Computed values

crystal; space group; case; theory; remark; result
amorphous oxide with a metal composition of In:Ga:Zn = 2:1:1; -; "O atom (of a hydroxyl; neighbours Ga at 1.88 Å (which has 4 O), Ga at 1.92 Å (5 O); H at 0.981 Å; 0.98 Å from the defect) at interstitial H (charge +1; as a hydroxyl; nearest metals Ga at 2.4 Å, Ga at 2.6 Å, Ga at 2.8 Å, In at 3.1 Å and Zn at 3.1 Å)"; r2SCAN; "not checked against measurements; a learned potential made the glass; without the cell's charged background, about 0.2 eV higher per unit of positive charge; with the core hole its sign may differ"; "initial-state O 1s binding-energy shift (relative to its element's mean in the defect-free film) 1.14 eV; initial-state O 1s binding-energy shift (relative to the same atom without the defect) 0.70 eV"
the gas-phase dissociative ionization e⁻ + MoO2H(iPr-amd) → MoO2H + iPr-amd⁺ (rearranged) + 2 e⁻; -; iPr-amd: N,N'-diisopropylacetamidinato; B2GP-PLYP-D3(BJ)//ωB97X-D3(BJ); not checked against measurements; thermochemical threshold energy at 0 K 10.35 eV
amorphous GaZnO_x (Ga/Zn = 1/1); -; Ga atom (bonded to 4 O at 1.81 to 1.90 Å), defect-free, quenched sample 6; r2SCAN with semicore states; "such values missed their lab check; a learned potential made the glass"; quadrupole coupling C_Q of ⁷¹Ga -15.9 MHz
polar orthorhombic (Pca21) ZrO2 with Ga on 6.25% of the cation sites and compensating vacancies on 1.56% of the O sites; -; (111) film at 0% biaxial strain, one quasi-random Zr30Ga2O63 cell, lowest unconstrained path found for polarization reversal in 32 formula units; PBEsol; not checked against measurements; switching barrier 23.8 meV per formula unit
second transition state in the aqueous cleavage of the Si-O bond of Si-OH at a corner of the cube Si8O12, whose other corners bear H (a cluster model of SiO2) by water; -; "3 further explicit waters, in pure water, associative path; at this point: 2 H transfers"; ωB97M-V/SMD//B3LYP-D4; -; "Si-O Wiberg bond order (bond to the leaving group) 0.68; intrinsic atomic orbital charge on the central Si 1.87 e; intrinsic atomic orbital charge on the leaving O -0.87 e"
alpha-cristobalite SiO2 (101) surface carrying 4.9 × 10¹⁴ single silanols/cm²; -; band of the umbrella of CH3 bonded to Si (3 modes per cell) at the reacting site before the step O-SiMe3* + SiH2Cl2 → O-SiH2Cl* + SiMe3Cl (earlier: SiMe3(NMe2) binds at O-H and loses NMe2 as HNMe2), 1.6 nm² cell; PBEsol; "not checked against measurements; rough, from few k-points"; infrared intensity (per cell, summed over both in-plane directions) 97 km/mol
c-In2O3; -; Mg(In)–N(O) complex, charge +2, C1 symmetry; RPBE at r2SCAN's lattice; -; "bond length N-O (at the defect) 1.272 Å; mean distance from Mg to 3 O neighbours (for the defect's Mg) 2.012 Å"
wurtzite AlN; P63mc; Zr on Al's site, charge -1, spin 1, about C3v symmetry, nucleus: Zr with 5 N at 2.14 to 2.66 Å, part of the defect and with the most spin; HSE06; -; "net spin on the atom (in its Voronoi cell) 1.081 electrons; net s spin on the atom (in its PAW sphere) 0.065 electrons; net p spin on the atom (in its PAW sphere) -0.006 electrons; net d spin on the atom (in its PAW sphere) 0.721 electrons; net f spin on the atom (in its PAW sphere) 0.001 electrons"
dissociation of adsorbed MoO2Cl2 into adsorbed MoOCl2 and O on I-covered, Si-terminated tetragonal MoSi2(112) (5.6 I nm⁻²); -; 1.24 nm² cell; RPBE//rev-vdW-DF2; "the surface itself rearranges; the layer rearranges into a higher form than its reference, and a lower one may exist; the search may have missed a lower arrangement of the layer; the reactant is unbound in this method, so this means little"; activation barrier from the adsorbed reactant 0.54 eV
acetic acid adsorbed on hydroxylated α-Al2O3(0001), with 5.1 terminal OH and 5.1 bridging OH per nm²; -; coverage 0.73 per nm², intact; r2SCAN+rVV10; a bond of the surface opens; "net Bader charge on the adsorbate -0.05 e; vacuum level shift on adsorption -0.92 eV"
interstitial O near the interface of amorphous HfO2 on amorphous In2O3; -; 2.4 Å into the amorphous HfO2 from interface 1, bonded to 1 Hf + 2 O at charge +2, bonded to 2 Hf + 2 In at charge -2; TASK; "one site in one model; the defect moves or rebonds away from this site; the same calculation in HSE06 missed its lab check"; "effective correlation energy U (charge 0) 1.06 eV; effective correlation energy U (charge -1) -0.86 eV"
adsorbate-free Co(0001) surface; -; ordered monolayer of the phosphonic acid C12H24F3O3P (R-PO(OH)2 → RPO3H* + ½ H2, R = 12,12,12-trifluorododecyl), 3.17 molecules per nm², 1 per cell; optB88-vdW on rev-vdW-DF2 geometries; "this kind of calculation missed its lab check; such changes were mostly too negative; noisy by about 0.05 eV"; change in work function on coating -0.20 eV
oxygen interstitial near the heterointerface of an amorphous ZrO2 film on amorphous Al2O3; -; 2.7 Å into the amorphous Al2O3 from interface 1, bonded to 1 Al + 1 O at charge +2, bonded to 2 Al + 1 Zr at charge -2; r2SCAN; "one site in one model; the same calculation in HSE06 missed its lab check"; effective correlation energy U (charge +1) -0.30 eV
H/Si0.5Ge0.5(100)-p(2×2) (buckled dimers) at 3.3 H nm⁻², from the clean surface; -; reaction 1/2 H2(g) → H(surface), 1.23 nm² cell; r2SCAN+rVV10; "this method missed its lab check on metals; one random arrangement of the alloy"; "mean reaction energy (from zero up to this coverage) -0.83 eV; mean reaction energy (from 1.6 per nm² up to this coverage) -0.85 eV"
amorphous InGaO_x (In/Ga = 1/2); -; O atom (neighbours Ga at 1.79 Å (which has 4 O), Ga at 1.89 Å (5 O), Ga at 2.00 Å (6 O)), defect-free, quenched sample 2, 1 eV broadening, energy scale calibrated to ZnO's measured peak; r2SCAN with a full core hole; "such values missed their lab check; a learned potential made the glass"; "onset of the O K-edge absorption (where the cross-section reaches 0.25 Mb) 532.64 eV; centroid of the O K-edge absorption (over 528 to 548 eV) 538.81 eV; peak energy of the O K-edge absorption (1st of 3 peaks) 534.8 eV; peak energy of the O K-edge absorption (2nd of 3 peaks) 538.2 eV; peak energy of the O K-edge absorption (3rd of 3 peaks) 541.1 eV"
scission of a ring bond in cyclo[C(CH3)(O)CHCCCH]*, yielding CH3C(O)CHCCCH*, on Rh(100); -; -; r2SCAN+rVV10//rev-vdW-DF2; not checked against measurements; reaction energy (each species adsorbed separately) -0.78 eV